Simulation summary

We ran harmonic transition-state theory on RPBE//rev-vdW-DF2 on the dissociation of adsorbed HCOOH into adsorbed CHOH and O on Ru(0001) with 1.3 preadsorbed ethylbenzene molecules per nm² (1.59 nm² cell, PhEt: ethylbenzene) and found that its log10(kf/s⁻¹) at 200 °C is 1.7, its log10(kf/s⁻¹) at 300 °C is 3.5 and its log10(kf/s⁻¹) at 400 °C is 4.8.